DFT results

Ge2Si3C3Sn2 in P3m1, trigonal, +1.5% biaxial strain in the (0001) plane by LDA → average DOS within approximately ±0.2 eV of the Fermi level 0.166 states/eV per atom
GePbCSn in P3m1, trigonal, +3% biaxial strain in the (0001) plane by PBEsol → average DOS within approximately ±0.2 eV of the Fermi level 0.233 states/eV per atom, energy relative to the unstrained structure 15.61 meV per atom, ⟨σ∥⟩ (tension positive) 3.588 GPa
VMoS3Se in P3m1 by PBE+D3(BJ) → average DOS within approximately ±0.2 eV of the Fermi level 0.249 states/eV per atom, spin polarization around the Fermi energy -28.97 %, highest spin magnetic moment among all atomic sites 0.647 Bohr magnetons
B2 ScAg in Pm-3m, cubic by LAK → average DOS within approximately ±0.2 eV of the Fermi level 0.731 states/eV per atom, Fermi-surface average of vF 5.363 10⁵ m/s